Computed values

r2SCAN, quasi-harmonic to first order run on Zn4Cu2Li3 (space group P-3m1) finished: mean linear thermal expansion coefficient at 300 K from r2SCAN = 23.8 ppm/°C, average Grüneisen parameter at 300 K (r2SCAN) = 1.74, r2SCAN thermal pressure coefficient at 300 K = 5.00 MPa/K
r2SCAN, quasi-harmonic to first order run on Ba4Re6O19 (space group I23) finished: mean linear thermal expansion coefficient at 300 K from r2SCAN = 5.2 ppm/°C, r²SCAN mean coefficient of linear thermal expansion (CLTE) between 300 and 1000 K = 6.2 ppm/°C, average Grüneisen parameter at 300 K (r2SCAN) = 0.93, r2SCAN thermal pressure coefficient at 300 K = 2.09 MPa/K
r2SCAN, quasi-harmonic to first order run on ScSbO4 (space group Cmmm) finished: mean linear thermal expansion coefficient at 300 K from r2SCAN = 4.1 ppm/°C, r²SCAN mean coefficient of linear thermal expansion (CLTE) between 300 and 1000 K = 5.5 ppm/°C, average Grüneisen parameter at 300 K (r2SCAN) = 0.88, r2SCAN thermal pressure coefficient at 300 K = 2.24 MPa/K
r2SCAN, quasi-harmonic to first order run on AlSbO4 (space group Pbcn) finished: mean linear thermal expansion coefficient at 300 K from r2SCAN = 4.6 ppm/°C, r²SCAN mean coefficient of linear thermal expansion (CLTE) between 300 and 1000 K = 6.4 ppm/°C, average Grüneisen parameter at 300 K (r2SCAN) = 1.14, r2SCAN thermal pressure coefficient at 300 K = 3.19 MPa/K
r2SCAN+rVV10, quasi-harmonic to first order run on MoTe3O9 (space group P31c) finished: mean linear thermal expansion coefficient at 300 K from r2SCAN = 11.8 ppm/°C, r²SCAN mean coefficient of linear thermal expansion (CLTE) between 300 and 1000 K = 12.6 ppm/°C, average Grüneisen parameter at 300 K (r2SCAN) = 0.79, r2SCAN thermal pressure coefficient at 300 K = 1.81 MPa/K, r2SCAN a-axis CTE at 300 K = 10.1 ppm/°C, α_b (300 K, r2SCAN) = 10.1 ppm/°C
r2SCAN, quasi-harmonic to first order run on L12 Ni3Fe finished: mean linear thermal expansion coefficient at 300 K from r2SCAN = 10.3 ppm/°C, r²SCAN mean coefficient of linear thermal expansion (CLTE) between 300 and 1000 K = 11.0 ppm/°C, average Grüneisen parameter at 300 K (r2SCAN) = 1.81, r2SCAN thermal pressure coefficient at 300 K = 6.40 MPa/K
r2SCAN, quasi-harmonic to first order run on CaB2C16 (space group Cm) finished: mean linear thermal expansion coefficient at 300 K from r2SCAN = 1.7 ppm/°C, r²SCAN mean coefficient of linear thermal expansion (CLTE) between 300 and 1000 K = 3.4 ppm/°C, average Grüneisen parameter at 300 K (r2SCAN) = 0.12, r2SCAN thermal pressure coefficient at 300 K = 0.16 MPa/K
r2SCAN+rVV10, quasi-harmonic to first order run on SeO2 (space group P4_2/mbc) finished: mean linear thermal expansion coefficient at 300 K from r2SCAN = 26.8 ppm/°C, average Grüneisen parameter at 300 K (r2SCAN) = 1.00, r2SCAN thermal pressure coefficient at 300 K = 2.15 MPa/K
r2SCAN, quasi-harmonic to first order run on orthorhombic perovskite ZrCaO3 finished: mean linear thermal expansion coefficient at 300 K from r2SCAN = 8.4 ppm/°C, r²SCAN mean coefficient of linear thermal expansion (CLTE) between 300 and 1000 K = 9.6 ppm/°C, average Grüneisen parameter at 300 K (r2SCAN) = 1.56, r2SCAN thermal pressure coefficient at 300 K = 4.02 MPa/K, r2SCAN a-axis CTE at 300 K = 12.6 ppm/°C, α_b (300 K, r2SCAN) = 2.1 ppm/°C [experimental value: linear thermal expansion coefficient 10.4 10⁻⁶/K]
r2SCAN, quasi-harmonic to first order run on alpha-NbO2 (space group I41/a) finished: mean linear thermal expansion coefficient at 300 K from r2SCAN = 2.3 ppm/°C, r²SCAN mean coefficient of linear thermal expansion (CLTE) between 300 and 1000 K = 3.3 ppm/°C, average Grüneisen parameter at 300 K (r2SCAN) = 0.59, r2SCAN thermal pressure coefficient at 300 K = 1.58 MPa/K [experimental value: Grüneisen parameter 1.239 (tetragonal, 298 K, Hill average from single-crystal constants, ultrasonic pulse)]